First-principles data

DFT-r2SCAN run on alpha-quartz SiO₂ (space group P3₂21), P substitutional on Si neighboring a Ga substitutional on Si, charge 0, atom: O with 1 P at 1.49 Å and 1 Ga at 1.90 Å, 1.5 Å from the defect finished: ground-state q_Bader(O) = -1.48 e, Δq_Bader(O) relative to the pristine bulk = 0.15 e